DFT results

Fe8S4TeSe3 [I4mm] (+3.6% uniaxial strain along [100]) was studied in mBEEF, where its density of states within about 0.4 eV of the Fermi energy equals 0.580 states/eV per atom.
Pd₄In₃ [#148] ([11̄00] axis strained uniaxially by +1.5%) was studied in HSE06, where its density of states within about 0.4 eV of the Fermi energy equals 0.291 states/eV per atom, its E_strain equals 0.771 meV/atom and its uniaxial stress σ (positive in tension) equals 1.065 GPa.
Within r2SCAN, NbPd₆Cu [#65] (Cmmm site ordering) is found to have a density of states within about 0.4 eV of the Fermi energy of 0.732 states/eV per atom and an E − E(P4/mmm ordering) of 30.16 meV/atom.
Within v2-sregTM, Cu₂ZnGaTe₄ [#40] is found to have a density of states within about 0.4 eV of the Fermi energy of 0.336 states/eV per atom.
Within PBEsol, Re₃Al₅ [#65] is found to have a density of states within about 0.4 eV of the Fermi energy of 0.769 states/eV per atom.
Within PBEsol, CaCoNiSi₂ [#119] is found to have a density of states within about 0.4 eV of the Fermi energy of 0.649 states/eV per atom.
Within r2SCAN+rVV10, CuGa₂Te₄ [#42] is found to have a density of states within about 0.4 eV of the Fermi energy of 0.426 states/eV per atom.
TaSn₂PtS₈ [#10] ((001)-plane biaxial strain: -1%) was studied in SCAN+rVV10 (remark: doubtful: the average over energy may be far from the value at the Fermi level itself, and can even change the other way), where its density of states within about 0.4 eV of the Fermi energy equals 0.237 states/eV per atom.
Within PBEsol, β-Cu₂As₂O₇ ([001] axis strained uniaxially by +1.6%) is found to have a density of states within about 0.4 eV of the Fermi energy of 0.233 states/eV per atom, a spin polarisation near the Fermi level of 3.55 %, a highest spin moment of any atom of 0.556 μB, an E_strain of 0.465 meV/atom and a uniaxial stress σ (positive in tension) of 0.967 GPa.
Pd₃AuIn₅Sn₃ [#8] (with the lattice vectors of Cu₃AuIn₅Sn₃) was studied in HSE06, where its density of states within about 0.4 eV of the Fermi energy equals 0.298 states/eV per atom.
Within AM05, SrTi₂O₄ [#63] is found to have a density of states within about 0.4 eV of the Fermi energy of 0.467 states/eV per atom.
C₄H₉Sb₇ [#11] was studied in r2SCAN+D4 (remark: doubtful: the cells may differ in a second way, such as a distortion that only some of them made, so their differences needn't come from the stated change), where its density of states within about 0.4 eV of the Fermi energy equals 0.136 states/eV per atom.
Within HLE17, Ta2V2HfCr7Mo4 [I-42m] is found to have a density of states within about 0.4 eV of the Fermi energy of 0.893 states/eV per atom.
Within HISS, V6NiP [P-3] is found to have a density of states within about 0.4 eV of the Fermi energy of 0.625 states/eV per atom.
ZrTi₂SnSe₈ [#3] was studied in rev-vdW-DF2, where its density of states within about 0.4 eV of the Fermi energy equals 0.328 states/eV per atom.
Within LDA, ZrSn₂Te₆ [#163] is found to have a density of states within about 0.4 eV of the Fermi energy of 0.707 states/eV per atom.